Relaxed structures from a DFT study of interstitial F in Ga7AlAs8 (F-43m)

They can include metastable forms and reference structures, such as a clean host or a free molecule. Learned potentials proposed many of the starting structures, and made any amorphous part.

A periodic cell (Al4As32FGa28, charge -1), relaxed in r2SCAN with forces of up to 0.31 eV/Å left:
65
Lattice="0 11.3396 0 -11.3396 0 0 0 0 11.3396" pbc="T T T"
Ga -0.003 0.003 0.003
Ga -8.503 2.831 0.001
Ga -5.668 5.669 0
Ga -2.827 8.504 0.008
As -7.085 1.399 1.398
As -1.421 1.424 1.424
As -9.934 4.248 1.401
As -4.257 4.257 1.403
As -7.09 7.088 1.431
As -1.414 7.076 1.414
As -9.922 9.919 1.413
As -4.248 9.938 1.402
Ga -8.509 0.008 2.83
Ga -2.841 0.002 2.842
Ga -11.336 2.844 2.844
Ga -5.689 2.854 2.847
Ga -8.55 5.672 2.825
Ga -0.007 8.504 2.827
Ga -5.674 8.555 2.823
Ga -2.88 5.688 2.88
As -7.205 4.225 4.223
As -4.242 7.221 4.242
As -1.4 9.938 4.249
As -9.94 1.4 4.255
As -4.255 1.406 4.255
As -1.401 4.259 4.256
As -9.932 7.097 4.255
As -7.098 9.934 4.254
F -4.376 4.388 4.387
Al -5.439 5.437 5.442
Ga -5.666 0.003 5.666
Ga -8.546 2.826 5.67
Ga -2.853 2.862 5.685
Ga -11.338 5.668 5.67
Ga -8.448 8.45 5.679
Ga -2.823 8.556 5.674
Al -11.323 11.318 5.679
As -6.969 6.975 6.97
As -7.085 1.433 7.087
As -1.402 1.402 7.082
As -9.926 4.257 7.099
As -1.43 7.088 7.09
As -9.89 9.893 7.077
As -4.254 9.935 7.099
As -4.223 4.226 7.212
Ga -5.679 8.451 8.448
Ga -2.828 0.008 8.509
Ga -0.001 2.829 8.501
Ga -8.453 5.7 8.454
Ga -11.329 8.499 8.499
Ga -8.496 11.335 8.495
Ga -5.67 2.826 8.551
Ga -2.822 5.672 8.553
As -9.919 1.411 9.92
As -4.254 1.399 9.942
As -1.399 4.247 9.936
As -7.098 4.259 9.929
As -9.906 7.076 9.907
As -4.254 7.097 9.932
As -7.078 9.893 9.89
As -1.411 9.918 9.922
Ga -2.843 2.843 11.338
Al -11.332 5.673 11.333
Ga -8.5 8.5 11.331
Al -5.679 11.316 11.322

A periodic cell (Al4As32FGa28, charge +1), relaxed in r2SCAN with forces of up to 0.27 eV/Å left:
65
Lattice="0 11.3396 0 -11.3396 0 0 0 0 11.3396" pbc="T T T"
Al -11.332 5.669 0.007
Ga -2.827 8.512 0.005
As -7.129 1.358 1.342
As -1.444 1.406 1.387
As -9.934 4.206 1.397
As -4.252 4.261 1.38
As -7.07 7.116 1.373
As -1.416 7.079 1.412
As -9.937 9.894 1.385
As -4.25 9.925 1.415
Ga -5.638 2.744 2.692
Ga -8.576 5.774 2.727
Ga -2.844 0.006 2.832
Ga -0.046 2.81 2.816
Ga -2.832 5.662 2.824
Ga -5.67 8.517 2.829
Ga -0.017 8.508 2.825
Ga -8.531 11.299 2.803
As -7.504 3.877 3.832
As -10.046 1.293 4.199
As -4.271 1.438 4.249
As -1.418 4.255 4.243
As -4.249 7.087 4.236
As -7.092 9.925 4.237
As -1.452 9.901 4.239
As -9.927 7.101 4.254
F -6.47 4.624 5.34
Ga -8.691 2.672 5.64
Ga -5.677 -0.001 5.654
Ga -2.825 2.849 5.664
Ga -0.005 5.67 5.657
Ga -8.497 8.525 5.662
Ga -2.842 8.505 5.661
Al -0.069 11.278 5.681
Al -5.413 5.891 5.967
As -7.097 1.437 7.04
As -1.425 1.415 7.077
As -9.92 4.251 7.053
As -1.405 7.097 7.077
As -7.086 7.167 7.141
As -9.928 9.923 7.074
As -4.254 9.932 7.077
As -4.122 4.262 7.191
Ga -8.507 0.012 8.472
Ga -2.836 0.006 8.499
Ga -11.335 2.833 8.48
Ga -5.668 2.851 8.478
Ga -8.493 5.669 8.484
Ga -11.331 8.508 8.498
Ga -5.66 8.562 8.54
Ga -2.747 5.702 8.574
As -9.932 1.408 9.893
As -4.273 1.412 9.901
As -1.371 4.24 9.942
As -7.085 4.253 9.901
As -9.932 7.063 9.904
As -4.241 7.105 9.924
As -1.419 9.921 9.913
As -7.101 9.951 9.913
Ga -8.509 2.825 11.282
Ga -2.842 2.829 11.3
Ga -5.669 5.674 11.308
Ga -8.516 8.504 11.288
Al -5.658 11.313 11.314
Ga -0.005 11.335 11.323

A periodic cell (Al4As32FGa28, atomic moments summing to 0.6 μB), relaxed in r2SCAN with forces of up to 0.45 eV/Å left:
65
Lattice="0 11.3396 0 -11.3396 0 0 0 0 11.3396" pbc="T T T"
Ga -2.829 8.516 0.006
As -7.089 1.345 1.328
As -9.979 4.255 1.346
As -1.427 1.412 1.402
As -4.251 4.258 1.403
As -7.08 7.104 1.395
As -1.42 7.086 1.409
As -9.929 9.909 1.4
As -4.252 9.927 1.413
Ga -5.649 2.758 2.736
Ga -8.577 5.727 2.744
Ga -2.842 0.01 2.832
Ga -0.007 2.827 2.813
Ga -2.832 5.671 2.832
Ga -5.668 8.512 2.832
Ga -0.006 8.505 2.827
Ga -8.519 11.335 2.809
As -7.673 3.696 3.628
As -10.043 1.299 4.228
As -1.409 4.259 4.243
As -7.085 9.934 4.239
As -1.455 9.894 4.235
As -4.251 1.441 4.255
As -9.913 7.107 4.254
As -4.258 7.081 4.252
F -6.476 4.626 5.346
Ga -8.631 2.722 5.63
Ga -5.669 0.01 5.657
Ga -2.816 2.857 5.672
Ga -11.331 5.675 5.658
Ga -8.493 8.533 5.667
Ga -2.843 8.499 5.658
Al -0.07 11.271 5.67
Al -5.458 5.842 5.954
As -7.086 1.447 7.051
As -1.414 1.414 7.075
As -9.91 4.253 7.06
As -1.407 7.095 7.079
As -7.084 7.17 7.142
As -9.925 9.932 7.08
As -4.248 9.933 7.077
As -4.118 4.267 7.195
Ga -8.498 0.024 8.475
Ga -2.832 0.012 8.496
Ga -11.328 2.836 8.481
Ga -5.655 2.853 8.488
Ga -8.494 5.677 8.49
Ga -11.328 8.51 8.496
Ga -5.663 8.556 8.53
Ga -2.759 5.699 8.572
As -9.923 1.417 9.902
As -4.259 1.411 9.913
As -1.395 4.233 9.926
As -7.083 4.258 9.906
As -9.931 7.079 9.912
As -4.246 7.107 9.927
As -7.104 9.936 9.904
As -1.417 9.924 9.912
Ga 0 -0.001 11.325
Ga -8.507 2.833 11.316
Ga -2.839 2.832 11.325
Ga -5.667 5.674 11.325
Al -0.034 5.675 11.308
Ga -8.509 8.506 11.312
Al -5.663 11.296 11.295

A periodic cell (Al4As32FGa28, charge +1), relaxed in r2SCAN with forces of up to 0.21 eV/Å left:
65
Lattice="0 11.3396 0 -11.3396 0 0 0 0 11.3396" pbc="T T T"
F -5.297 10.754 1.192
As -1.42 1.407 1.402
As -7.269 1.581 1.382
As -10.011 4.317 1.42
As -4.264 4.25 1.401
As -7.088 7.074 1.405
As -9.933 9.926 1.4
As -1.478 7.133 1.455
As -3.845 9.46 1.712
Ga -8.515 0.011 2.8
Ga -5.704 2.84 2.787
Ga -0.005 2.821 2.834
Ga -2.85 5.63 2.846
Ga -8.514 5.662 2.826
Ga -11.316 8.513 2.84
Ga -2.702 11.308 2.907
Ga -5.665 8.322 2.953
As -4.283 1.369 4.173
As -7.097 4.242 4.243
As -1.423 4.233 4.248
As -9.926 7.074 4.241
As -7.061 9.92 4.196
As -9.927 1.405 4.251
As -1.347 9.887 4.331
As -4.244 6.963 4.355
Ga -2.874 2.8 5.61
Ga -8.499 8.512 5.618
Ga -5.676 11.331 5.647
Al -11.322 0.018 5.705
Ga -8.516 2.833 5.655
Al -5.72 5.611 5.723
Ga -0.008 5.661 5.662
Ga -2.834 8.473 5.679
As -7.092 1.411 7.066
As -1.446 1.43 7.06
As -9.936 4.247 7.078
As -4.274 4.195 7.062
As -7.121 7.094 7.069
As -1.416 7.07 7.09
As -9.908 9.916 7.057
As -4.258 9.917 7.058
Ga -8.527 0 8.465
Ga -2.857 0.007 8.462
Ga -5.682 2.825 8.491
Ga -0.04 2.844 8.481
Ga -2.848 5.616 8.451
Ga -8.529 5.681 8.489
Ga -11.315 8.5 8.47
Ga -5.686 8.512 8.453
As -4.293 7.042 9.844
As -9.957 1.425 9.88
As -4.263 1.416 9.909
As -7.105 4.265 9.893
As -1.439 4.255 9.922
As -9.939 7.089 9.927
As -7.125 9.914 9.875
As -1.39 9.953 9.853
Ga -2.783 8.438 11.123
Al -5.979 0.272 11.156
Ga 0 0.007 11.324
Ga -2.852 2.832 11.332
Ga -8.644 2.955 11.275
Ga -5.683 5.659 11.326
Al -0.066 5.715 11.329
Ga -8.514 8.51 11.334

A periodic cell (Al4As32FGa28, charge +1), relaxed in r2SCAN with forces of up to 0.34 eV/Å left:
65
Lattice="0 11.3396 0 -11.3396 0 0 0 0 11.3396" pbc="T T T"
Ga -11.315 0.019 0.002
Ga -2.851 2.834 0.013
Ga -5.679 5.655 0.006
Al -0.121 5.779 0.03
Ga -8.509 8.514 0.014
As -1.41 1.405 1.412
As -7.279 1.603 1.402
As -4.262 4.253 1.427
As -10.034 4.358 1.436
As -7.081 7.073 1.414
As -9.924 9.931 1.425
F -5.252 10.857 1.375
As -1.572 7.241 1.538
As -3.704 9.349 1.681
Ga -8.5 0.018 2.822
Ga -5.7 2.836 2.814
Ga -0.003 2.829 2.845
Ga -8.506 5.668 2.843
Ga -2.878 5.634 2.902
Ga -5.615 8.32 2.92
Ga -11.307 8.553 2.901
Ga -2.66 11.267 2.906
As -4.263 1.341 4.16
As -7.021 9.916 4.182
As -9.924 1.412 4.266
As -7.093 4.246 4.264
As -1.42 4.235 4.263
As -9.914 7.081 4.257
As -4.261 6.973 4.403
As -1.324 9.916 4.404
Ga -2.873 2.783 5.609
Ga -8.465 8.521 5.612
Ga -8.513 2.835 5.671
Ga 0 5.665 5.669
Ga -2.831 8.481 5.707
Ga -5.665 11.334 5.651
Al -11.293 0.045 5.762
Al -5.725 5.605 5.761
As -7.083 1.411 7.076
As -1.442 1.454 7.092
As -4.265 4.175 7.075
As -9.927 4.26 7.093
As -7.125 7.101 7.093
As -1.403 7.07 7.1
As -9.852 9.926 7.074
As -4.255 9.929 7.081
Ga -2.84 5.607 8.445
Ga -8.487 0.006 8.509
Ga -2.849 0.019 8.483
Ga -5.676 2.809 8.515
Ga -0.028 2.873 8.506
Ga -8.531 5.687 8.514
Ga -11.276 8.5 8.453
Ga -5.69 8.522 8.468
As -4.308 7.014 9.821
As -1.333 9.973 9.829
As -9.944 1.44 9.894
As -4.261 1.404 9.947
As -7.099 4.266 9.908
As -7.086 9.921 9.937
As -1.444 4.276 9.953
As -9.949 7.096 9.959
Ga -2.804 8.478 10.988
Al -5.923 0.239 11.274
Ga -8.652 2.978 11.294

A periodic cell (Al4As32FGa28, charge -1), relaxed in r2SCAN with forces of up to 0.33 eV/Å left:
65
Lattice="0 11.3396 0 -11.3396 0 0 0 0 11.3396" pbc="T T T"
Ga -11.333 0.003 0
Ga -5.667 5.677 0
Al -5.89 11.115 0.225
F -6.943 10.067 1.277
As -1.399 1.436 1.412
As -7.097 1.555 1.43
As -9.933 4.271 1.417
As -4.236 4.268 1.409
As -7.079 7.082 1.411
As -1.397 7.077 1.419
As -9.926 9.935 1.412
As -4.113 9.907 1.433
Ga -8.466 0.036 2.803
Ga -2.778 0.01 2.843
Ga -11.327 2.842 2.842
Ga -5.659 2.89 2.844
Ga -8.491 5.675 2.825
Ga -2.828 5.679 2.838
Ga -11.33 8.519 2.823
Ga -5.639 8.538 2.801
As -4.244 1.423 4.239
As -9.912 7.097 4.246
As -9.935 1.413 4.268
As -7.083 4.272 4.268
As -1.414 4.255 4.259
As -4.254 7.073 4.264
As -7.08 9.929 4.261
As -1.399 9.921 4.266
Ga -5.667 0.001 5.664
Al -0.015 0.007 5.687
Ga -8.507 2.841 5.659
Ga -2.833 2.834 5.678
Ga -11.33 5.678 5.666
Al -5.659 5.655 5.689
Ga -8.492 8.518 5.667
Ga -2.831 8.501 5.659
As -7.077 1.435 7.072
As -1.439 1.409 7.115
As -4.259 4.227 7.116
As -9.922 4.254 7.088
As -7.086 7.075 7.073
As -1.414 7.088 7.086
As -9.934 9.925 7.073
As -4.233 9.934 7.074
Ga -5.657 8.498 8.449
Ga -8.508 0.011 8.452
Ga -0.005 2.837 8.508
Ga -8.509 5.683 8.504
Ga -2.834 5.667 8.506
Ga -11.324 8.499 8.502
Ga -2.885 0.022 8.562
Ga -5.649 2.782 8.56
As -7.096 9.91 9.787
As -9.908 1.422 9.917
As -1.443 4.229 9.932
As -7.078 4.269 9.908
As -9.932 7.077 9.934
As -4.246 7.103 9.918
As -1.398 9.93 9.907
As -4.372 1.297 10.048
Ga -2.885 2.783 11.323
Ga -8.512 2.889 11.33
Al -0.015 5.655 11.334
Ga -8.467 8.545 11.312
Ga -2.778 8.498 11.33

A periodic cell (Al4As32FGa28, charge +1), relaxed in r2SCAN with forces of up to 0.24 eV/Å left:
65
Lattice="0 11.3396 0 -11.3396 0 0 0 0 11.3396" pbc="T T T"
Al -11.297 5.662 0.048
Ga -2.827 8.512 0.004
As -7.132 1.306 1.304
As -1.444 1.413 1.396
As -4.271 4.26 1.4
As -7.064 7.143 1.356
As -1.422 7.073 1.414
As -9.949 9.897 1.388
As -4.25 9.924 1.414
As -9.876 4.188 1.456
Ga -5.72 2.74 2.652
Ga -2.881 0.044 2.834
Ga -0.046 2.805 2.833
Ga -2.842 5.666 2.833
Ga -8.575 5.877 2.756
Ga -5.669 8.524 2.833
Ga -0.058 8.536 2.825
Ga -8.54 11.303 2.804
As -7.557 3.944 3.806
As -10.04 1.299 4.215
As -4.313 1.483 4.242
As -1.425 4.255 4.245
As -4.251 7.093 4.244
As -7.095 9.93 4.238
As -1.481 9.935 4.238
As -9.972 7.149 4.27
F -6.184 4.424 5.209
Ga -5.679 0.009 5.649
Ga -8.688 2.71 5.637
Ga -2.838 2.859 5.674
Ga -0.013 5.668 5.662
Ga -8.5 8.532 5.665
Ga -2.842 8.511 5.662
Al -0.064 11.274 5.686
Al -5.401 5.824 5.939
As -7.092 1.461 7.031
As -1.431 1.411 7.072
As -9.934 4.253 7.067
As -7.095 7.098 7.088
As -1.407 7.1 7.083
As -9.922 9.924 7.087
As -4.261 9.931 7.072
As -4.089 4.27 7.244
Ga -8.503 0.034 8.461
Ga -2.84 0.003 8.497
Ga -0.01 2.83 8.485
Ga -5.66 2.851 8.489
Ga -8.503 5.661 8.494
Ga -11.331 8.507 8.503
Ga -5.67 8.514 8.492
Ga -2.712 5.713 8.62
As -9.943 1.409 9.892
As -4.268 1.407 9.908
As -7.087 4.251 9.906
As -9.93 7.063 9.916
As -4.245 7.106 9.927
As -7.099 9.929 9.865
As -1.421 9.921 9.912
As -1.349 4.231 9.987
Ga -8.502 2.807 11.28
Ga -2.854 2.83 11.323
Ga -5.667 5.67 11.31
Ga -8.518 8.525 11.278
Al -5.656 11.277 11.283
Ga -0.012 11.338 11.325

A periodic cell (Al4As32FGa28, charge +1), relaxed in r2SCAN with forces of up to 0.28 eV/Å left:
65
Lattice="0 11.3396 0 -11.3396 0 0 0 0 11.3396" pbc="T T T"
F -6.445 0.868 0.531
As -1.424 1.42 1.404
As -4.265 4.248 1.393
As -10.022 4.358 1.448
As -7.09 7.094 1.404
As -1.433 7.094 1.411
As -9.933 9.921 1.397
As -4.221 9.89 1.406
As -7.525 1.822 1.832
Ga -2.837 0.011 2.813
Ga -0.044 2.856 2.831
Ga -8.533 5.732 2.834
Ga -2.85 5.674 2.822
Ga -5.676 8.501 2.817
Ga -0.02 8.512 2.823
Ga -5.65 2.966 2.948
Ga -8.631 11.28 2.938
As -4.265 1.419 4.241
As -4.264 7.089 4.241
As -7.09 9.92 4.247
As -1.427 9.935 4.235
As -9.986 1.456 4.289
As -7.14 4.333 4.3
As -1.443 4.264 4.253
As -9.952 7.113 4.258
Ga -2.834 8.504 5.641
Ga -5.675 0.003 5.662
Ga -8.517 2.845 5.684
Ga -2.847 2.841 5.667
Al -5.666 5.697 5.682
Ga -0.014 5.673 5.668
Ga -8.52 8.511 5.668
Al -0.021 11.33 5.671
As -1.397 1.433 7.047
As -7.089 1.419 7.076
As -9.934 4.256 7.088
As -4.264 4.261 7.078
As -7.109 7.074 7.064
As -1.424 7.094 7.078
As -9.927 9.933 7.081
As -4.25 9.916 7.058
Ga -5.662 8.454 8.438
Ga -2.77 11.327 8.421
Ga -8.498 0.006 8.489
Ga -5.667 2.824 8.489
Ga -0.006 2.834 8.498
Ga -8.511 5.665 8.502
Ga -2.833 5.664 8.489
Ga -11.336 8.506 8.492
As -4.154 1.416 9.807
As -7.088 9.85 9.83
As -9.921 1.417 9.926
As -7.085 4.243 9.928
As -1.421 4.255 9.913
As -9.925 7.092 9.911
As -4.253 7.079 9.904
As -1.413 9.922 9.908
Al -5.392 11.087 11.018
Ga -0.01 0.006 11.329
Ga -2.832 2.825 11.317
Ga -8.66 2.989 11.319
Ga -5.676 5.678 11.328
Al -0.049 5.719 11.307
Ga -8.498 8.502 11.322
Ga -2.821 8.486 11.319

A periodic cell (Al8As64FGa56, charge -1), relaxed in r2SCAN with forces of up to 0.18 eV/Å left:
129
Lattice="-11.3396 0 11.3396 0 11.3396 11.3396 -11.3396 11.3396 0" pbc="T T T"
As -1.408 1.433 1.414
As -4.237 4.263 1.416
As -7.087 7.088 1.417
As -9.919 9.922 1.417
Ga -5.666 2.885 2.85
Ga -8.507 5.669 2.836
Ga -11.342 8.505 2.835
Ga -14.125 11.343 2.848
As -4.251 1.419 4.24
As -7.087 9.922 4.25
As -7.093 4.27 4.273
As -1.413 4.258 4.253
As -9.922 7.09 4.252
As -4.247 7.087 4.253
As -12.742 9.919 4.273
As -9.923 12.765 4.253
Ga -5.668 0.001 5.669
Ga -2.837 2.833 5.662
Ga -11.34 5.67 5.671
Al -5.667 5.672 5.668
Ga -8.506 8.505 5.672
Al -11.339 11.346 5.667
Ga -5.671 11.339 5.673
As -7.084 1.424 7.084
As -9.93 4.25 7.093
As -4.245 4.258 7.082
As -12.762 7.079 7.092
As -7.091 7.067 7.07
As -1.412 7.086 7.082
As -15.585 9.925 7.085
As -9.945 9.92 7.071
As -4.237 9.924 7.077
As -12.753 12.764 7.083
As -7.084 12.773 7.077
As -9.922 15.597 7.083
Ga -8.503 0.004 8.5
Ga -5.666 2.84 8.498
Ga -8.519 5.675 8.509
Ga -2.837 5.677 8.507
Ga -17.007 8.508 8.501
Ga -11.336 8.491 8.507
Ga -5.666 8.491 8.455
Ga -14.17 11.343 8.5
Ga -8.518 11.343 8.455
Ga -11.333 14.173 8.507
Ga -2.891 11.364 8.561
Ga -5.647 14.118 8.563
As -7.106 9.904 9.789
As -9.922 1.417 9.924
As -12.785 4.226 9.937
As -7.084 4.256 9.914
As -15.595 7.088 9.925
As -9.936 7.076 9.933
As -4.251 7.1 9.92
As -18.424 9.928 9.922
As -12.755 9.926 9.916
As -1.407 9.925 9.906
As -15.59 12.761 9.92
As -9.91 12.759 9.92
As -12.753 15.598 9.916
As -7.087 15.603 9.907
As -9.923 18.427 9.916
As -4.375 12.636 10.045
Ga -8.502 2.84 11.336
Al -11.355 5.654 11.329
Ga -5.668 5.671 11.337
Ga -14.171 8.508 11.336
Ga -8.473 8.535 11.311
Al -17.005 11.345 11.336
Ga -11.338 11.341 11.337
Ga -0.003 11.339 11.34
Ga -2.892 14.118 11.316
Ga -14.169 14.18 11.336
Ga -8.52 14.225 11.336
Al -11.339 17.013 11.336
Ga -5.671 17.005 11.34
Ga -14.125 19.832 11.334
Al -5.9 11.111 11.569
F -6.945 10.066 12.613
As -12.749 7.092 12.75
As -7.076 7.079 12.746
As -9.931 9.932 12.746
As -9.918 4.26 12.751
As -15.591 9.927 12.755
As -4.12 9.904 12.775
As -18.423 12.758 12.753
As -12.754 12.763 12.753
As -7.106 12.892 12.776
As -15.585 15.596 12.754
As -9.944 15.61 12.761
As -12.742 18.408 12.761
Ga -5.641 8.535 14.144
Ga -8.476 11.37 14.145
Ga -11.332 2.847 14.166
Ga -14.162 5.68 14.167
Ga -8.489 5.676 14.158
Ga -17.004 8.504 14.174
Ga -11.333 8.52 14.159
Ga -19.845 11.346 14.175
Ga -14.17 11.344 14.173
Ga -17.006 14.18 14.172
Ga -11.337 14.173 14.188
Ga -14.179 17.015 14.189
As -9.91 7.099 15.58
As -12.75 9.928 15.588
As -7.077 9.934 15.6
As -9.935 12.749 15.604
As -15.594 12.757 15.592
As -18.422 15.6 15.588
As -12.762 15.589 15.6
As -15.604 18.415 15.606
Ga -11.327 5.681 16.998
Ga -14.162 8.512 17.001
Ga -8.489 8.521 17.003
Al -11.355 11.35 17.024
Ga -19.836 14.186 17.001
Ga -14.179 14.172 17.026
Ga -8.52 14.172 17.007
Al -16.999 16.993 17.025
Ga -14.177 19.83 17.006
As -9.918 9.929 18.419
As -18.42 18.432 18.418
As -12.783 12.744 18.453
As -15.607 15.565 18.456
Ga -11.331 8.512 19.832
Ga -11.356 14.172 19.849
Ga -19.837 17.02 19.832
Ga -14.179 16.994 19.849
Ga -19.844 19.844 22.674

A periodic cell (Al8As64FGa56, charge +1), relaxed in r2SCAN with forces of up to 0.10 eV/Å left:
129
Lattice="-11.3396 0 11.3396 0 11.3396 11.3396 -11.3396 11.3396 0" pbc="T T T"
As -1.445 1.394 1.392
As -4.25 4.252 1.415
As -7.087 7.086 1.411
As -9.947 9.884 1.39
Ga -0.05 2.805 2.82
Ga -8.531 11.279 2.812
As -4.255 1.418 4.246
As -1.428 4.245 4.245
As -7.087 4.255 4.248
As -9.925 7.084 4.245
As -4.258 7.084 4.249
As -12.792 9.888 4.24
As -7.094 9.911 4.244
As -10.043 12.629 4.202
Ga -8.685 14.006 5.647
Ga -8.501 2.837 5.664
Ga -11.33 5.676 5.677
Al -5.673 5.668 5.664
Ga -0.014 5.659 5.659
Ga -14.176 8.498 5.681
Ga -8.514 8.5 5.668
Ga -17.002 11.349 5.675
Al -11.404 11.268 5.684
Ga -5.683 11.332 5.656
Ga -14.179 14.166 5.671
As -7.083 12.786 7.05
As -7.089 1.418 7.087
As -9.919 4.25 7.088
As -4.255 4.252 7.077
As -12.736 7.099 7.101
As -7.088 7.087 7.076
As -1.42 7.086 7.074
As -15.584 9.931 7.094
As -9.916 9.927 7.089
As -4.258 9.925 7.076
As -12.754 12.753 7.082
As -9.912 15.593 7.057
Ga -5.664 2.832 8.495
Ga -8.504 5.676 8.496
Ga -2.838 5.664 8.49
Ga -11.32 8.517 8.516
Ga -5.677 8.505 8.491
Ga -14.168 11.351 8.509
Ga -8.499 11.362 8.487
Ga -11.335 14.175 8.492
Ga -14.081 5.7 8.597
Ga -16.985 8.559 8.563
As -9.94 1.399 9.903
As -7.093 4.245 9.91
As -9.913 7.085 9.928
As -4.256 7.085 9.907
As -18.439 9.933 9.942
As -12.749 9.932 9.923
As -7.085 9.939 9.899
As -1.427 9.91 9.905
As -15.597 12.757 9.923
As -9.918 12.766 9.915
As -4.269 12.751 9.906
As -12.754 15.593 9.905
As -7.08 15.598 9.925
As -9.929 18.404 9.899
As -12.711 4.239 9.971
As -15.566 7.11 9.953
Ga -8.515 2.813 11.297
Ga -16.998 5.678 11.342
Ga -5.675 5.663 11.314
Ga -8.504 8.531 11.317
Ga -2.843 8.497 11.332
Al -16.995 11.317 11.324
Ga -11.334 11.349 11.335
Al -5.675 11.339 11.331
Ga -0.014 11.323 11.324
Ga -14.163 14.172 11.32
Ga -8.503 14.178 11.339
Ga -2.853 14.168 11.326
Al -11.343 17.002 11.327
Ga -8.513 19.817 11.321
Al -11.326 5.684 11.354
Ga -14.153 8.526 11.365
As -9.94 4.207 12.741
As -7.073 7.107 12.728
As -4.263 9.914 12.745
As -18.468 12.693 12.703
As -7.081 12.76 12.746
As -15.59 15.597 12.736
As -9.922 15.6 12.746
As -12.77 18.409 12.742
As -12.743 7.091 12.771
As -15.586 9.935 12.77
As -9.916 9.932 12.753
As -12.752 12.767 12.752
Ga -16.966 14.068 14.048
Ga -8.593 5.77 14.077
Ga -14.178 5.675 14.171
Ga -17.006 8.501 14.166
Ga -11.341 8.529 14.176
Ga -5.682 8.523 14.179
Ga -2.854 11.325 14.169
Ga -14.169 11.358 14.178
Ga -8.504 11.357 14.166
Ga -11.325 14.177 14.165
Ga -5.674 14.177 14.171
Ga -14.165 16.992 14.177
Ga -8.503 17.006 14.169
Ga -11.36 19.82 14.168
As -18.831 15.215 15.176
As -9.929 7.107 15.613
As -12.763 9.934 15.596
As -7.085 9.944 15.591
As -15.599 12.776 15.609
As -9.921 12.76 15.593
As -12.738 15.596 15.59
As -15.587 18.433 15.575
F -17.81 15.989 16.657
Ga -14.18 8.504 16.998
Ga -8.486 8.532 17.012
Al -11.336 11.343 17.004
Ga -14.153 14.201 17.017
Al -16.756 17.237 17.308
As -9.926 9.925 18.422
As -12.756 12.752 18.418
As -15.461 15.614 18.54
As -18.416 18.515 18.498
Ga -11.337 8.497 19.832
Ga -14.18 11.341 19.834
Ga -8.502 11.333 19.836
Ga -17.001 14.204 19.837
Ga -11.343 14.174 19.834
Ga -19.821 17.004 19.834

A periodic cell (Al8As64FGa56, atomic moments summing to 0.5 μB), relaxed in r2SCAN with forces of up to 0.22 eV/Å left:
129
Lattice="-11.3396 0 11.3396 0 11.3396 11.3396 -11.3396 11.3396 0" pbc="T T T"
As -1.44 1.398 1.404
As -4.249 4.254 1.417
As -7.086 7.089 1.413
As -9.942 9.894 1.4
Ga -5.67 2.838 2.835
Ga -0.02 2.815 2.814
Ga -8.503 5.672 2.834
Ga -8.527 11.315 2.812
As -1.417 4.246 4.243
As -12.799 9.881 4.247
As -7.093 9.926 4.246
As -10.036 12.643 4.228
As -4.252 1.419 4.253
As -7.087 4.255 4.252
As -9.924 7.089 4.253
As -4.257 7.088 4.253
Ga -8.625 14.062 5.628
Ga -8.503 2.837 5.669
Ga -11.333 5.678 5.681
Al -5.671 5.671 5.667
Ga -0.003 5.663 5.663
Ga -8.506 8.51 5.67
Ga -17.001 11.345 5.679
Al -11.405 11.272 5.673
Ga -14.172 14.174 5.67
As -7.088 1.417 7.089
As -9.92 4.253 7.091
As -4.256 4.253 7.081
As -12.736 7.105 7.105
As -7.086 7.088 7.08
As -1.418 7.085 7.08
As -15.579 9.933 7.099
As -9.915 9.935 7.086
As -4.256 9.927 7.081
As -12.751 12.756 7.081
As -7.082 12.791 7.059
As -9.904 15.593 7.062
Ga -5.667 2.835 8.504
Ga -8.503 5.677 8.504
Ga -2.836 5.667 8.498
Ga -11.315 8.525 8.512
Ga -5.673 8.507 8.498
Ga 0.001 8.499 8.499
Ga -2.84 11.342 8.502
Ga -14.164 11.358 8.509
Ga -8.489 11.365 8.487
Ga -11.329 14.185 8.489
Ga -14.086 5.698 8.592
Ga -16.989 8.554 8.557
As -9.932 1.407 9.915
As -7.098 4.245 9.919
As -9.921 7.09 9.926
As -4.257 7.085 9.915
As -18.44 9.923 9.931
As -12.749 9.933 9.925
As -7.086 9.936 9.908
As -1.425 9.914 9.913
As -4.27 12.749 9.917
As -15.596 12.756 9.924
As -9.917 12.766 9.914
As -12.753 15.592 9.912
As -7.078 15.599 9.925
As -9.931 18.407 9.911
As -12.732 4.234 9.954
As -15.565 7.113 9.953
Ga -8.517 2.821 11.334
Ga -16.998 5.679 11.341
Al -11.363 5.685 11.322
Ga -5.677 5.664 11.327
Ga -8.501 8.521 11.325
Ga -2.841 8.498 11.338
Al -17 11.302 11.308
Al -5.674 11.334 11.34
Ga -0.01 11.328 11.331
Ga -11.333 11.351 11.337
Ga -14.169 14.177 11.329
Ga -8.501 14.178 11.338
Ga -2.851 14.163 11.333
Al -11.347 17.004 11.336
Ga -8.515 19.825 11.327
Ga -14.157 8.529 11.37
As -9.987 4.25 12.697
As -7.082 7.101 12.74
As -18.433 12.679 12.686
As -15.592 15.594 12.745
As -12.748 7.094 12.768
As -15.588 9.937 12.771
As -9.919 9.928 12.755
As -4.265 9.908 12.757
As -12.754 12.765 12.756
As -7.081 12.76 12.753
As -9.919 15.599 12.753
As -12.772 18.411 12.754
Ga -8.59 5.728 14.082
Ga -16.99 14.093 14.08
Ga -14.173 5.675 14.176
Ga -17.009 8.509 14.173
Ga -11.339 8.521 14.184
Ga -5.682 8.506 14.19
Ga -2.85 11.325 14.173
Ga -14.176 11.362 14.188
Ga -8.506 11.351 14.17
Ga -11.328 14.176 14.17
Ga -14.177 16.995 14.187
Ga -11.357 19.827 14.17
As -18.991 15.061 14.987
As -9.922 7.1 15.604
As -12.762 9.934 15.596
As -7.086 9.942 15.596
As -15.595 12.783 15.61
As -9.922 12.758 15.597
As -12.74 15.595 15.595
As -15.601 18.416 15.599
F -17.818 15.965 16.745
Ga -14.177 8.507 17.005
Ga -17.017 11.345 17.003
Al -11.338 11.34 17.01
Ga -14.157 14.199 17.026
Ga -14.188 19.827 17.017
Ga -19.828 19.861 17.015
Al -16.798 17.183 17.316
As -9.925 9.923 18.424
As -12.754 12.751 18.422
As -18.416 18.52 18.506
As -15.448 15.615 18.554
Ga -8.507 11.335 19.841
Ga -16.993 14.202 19.836
Ga -11.341 14.169 19.84
Ga -19.823 17.012 19.835
